Simulation summary

| crystal | symmetry | system | method | result |
|---|---|---|---|---|
| RhTe2 | Pnma | start: r²SCAN | G0W0@r2SCAN | excited-electron lifetime at 2 eV from one-shot GW 6.0 fs; hot-electron inelastic mean free path at 2 eV calculated with G0W0 2.3 nm; G0W0 hole lifetime at 2 eV 6.3 fs; hot-hole inelastic mean free path λh at 2 eV from one-shot GW 1.3 nm; hot-electron inelastic mean free path at 5 eV calculated with G0W0 2.2 nm |
| Zr2Cl3 | P-3m1 | start: r²SCAN | G0W0@r2SCAN | excited-electron lifetime at 2 eV from one-shot GW 10.3 fs; hot-electron inelastic mean free path at 2 eV calculated with G0W0 3.8 nm; G0W0 hole lifetime at 2 eV 6.3 fs; hot-hole inelastic mean free path λh at 2 eV from one-shot GW 0.6 nm; hot-electron inelastic mean free path at 5 eV calculated with G0W0 0.6 nm |
| Pb5Te4I | I4/m | start: r²SCAN | G0W0@r2SCAN | excited-electron lifetime at 2 eV from one-shot GW 4.4 fs; hot-electron inelastic mean free path at 2 eV calculated with G0W0 3.5 nm; G0W0 hole lifetime at 2 eV 20.8 fs; hot-hole inelastic mean free path λh at 2 eV from one-shot GW 7.6 nm; hot-electron inelastic mean free path at 5 eV calculated with G0W0 1.7 nm |
| TaZn3 | Pm-3m | - | G0W0@r2SCAN | excited-electron lifetime at 2 eV from one-shot GW 12.0 fs; hot-electron inelastic mean free path at 2 eV calculated with G0W0 6.1 nm; hot-electron inelastic mean free path at 5 eV calculated with G0W0 1.5 nm; G0W0 hole lifetime at 2 eV 4.4 fs; hot-hole inelastic mean free path λh at 2 eV from one-shot GW 3.2 nm |
| VGe2 | I4/mmm | - | G0W0@r2SCAN | excited-electron lifetime at 2 eV from one-shot GW 6.4 fs; hot-electron inelastic mean free path at 2 eV calculated with G0W0 2.1 nm; hot-electron inelastic mean free path at 5 eV calculated with G0W0 1.4 nm; G0W0 hole lifetime at 2 eV 4.7 fs; hot-hole inelastic mean free path λh at 2 eV from one-shot GW 3.5 nm |
| Sc5CN4 | I4/m | - | G0W0@r2SCAN | excited-electron lifetime at 2 eV from one-shot GW 9.9 fs; hot-electron inelastic mean free path at 2 eV calculated with G0W0 7.8 nm; hot-electron inelastic mean free path at 5 eV calculated with G0W0 1.5 nm; G0W0 hole lifetime at 2 eV 3.8 fs; hot-hole inelastic mean free path λh at 2 eV from one-shot GW 0.7 nm |
| LiAu2Sb | Pmmn | start: r²SCAN | G0W0@r2SCAN | excited-electron lifetime at 2 eV from one-shot GW 11.8 fs; hot-electron inelastic mean free path at 2 eV calculated with G0W0 9.2 nm; G0W0 hole lifetime at 2 eV 12.6 fs; hot-hole inelastic mean free path λh at 2 eV from one-shot GW 8.3 nm; hot-electron inelastic mean free path at 5 eV calculated with G0W0 2.4 nm |
| Y3InTe2 | Immm | - | G0W0@r2SCAN | excited-electron lifetime at 2 eV from one-shot GW 7.4 fs; hot-electron inelastic mean free path at 2 eV calculated with G0W0 3.0 nm; hot-electron inelastic mean free path at 5 eV calculated with G0W0 0.8 nm; G0W0 hole lifetime at 2 eV 2.4 fs; hot-hole inelastic mean free path λh at 2 eV from one-shot GW 0.6 nm |
| NaScSe | P4/nmm | start: r²SCAN | G0W0@r2SCAN | excited-electron lifetime at 2 eV from one-shot GW 4.1 fs; hot-electron inelastic mean free path at 2 eV calculated with G0W0 1.4 nm; G0W0 hole lifetime at 2 eV 2.0 fs; hot-hole inelastic mean free path λh at 2 eV from one-shot GW 0.7 nm; hot-electron inelastic mean free path at 5 eV calculated with G0W0 0.4 nm |
| TiIr | P4/mmm | - | G0W0@r2SCAN | excited-electron lifetime at 2 eV from one-shot GW 2.8 fs; hot-electron inelastic mean free path at 2 eV calculated with G0W0 1.0 nm; hot-electron inelastic mean free path at 5 eV calculated with G0W0 0.8 nm; G0W0 hole lifetime at 2 eV 9.9 fs; hot-hole inelastic mean free path λh at 2 eV from one-shot GW 5.8 nm |
| Y5AsTe4 | I4/mmm | start: r²SCAN | G0W0@r2SCAN | excited-electron lifetime at 2 eV from one-shot GW 4.4 fs; hot-electron inelastic mean free path at 2 eV calculated with G0W0 1.7 nm; G0W0 hole lifetime at 2 eV 14.0 fs; hot-hole inelastic mean free path λh at 2 eV from one-shot GW 5.7 nm; hot-electron inelastic mean free path at 5 eV calculated with G0W0 0.6 nm |
| TlBiSe2 | P4/mmm | - | G0W0@r2SCAN | excited-electron lifetime at 2 eV from one-shot GW 4.8 fs; hot-electron inelastic mean free path at 2 eV calculated with G0W0 6.9 nm; hot-electron inelastic mean free path at 5 eV calculated with G0W0 1.8 nm; G0W0 hole lifetime at 2 eV 7.1 fs; hot-hole inelastic mean free path λh at 2 eV from one-shot GW 4.2 nm |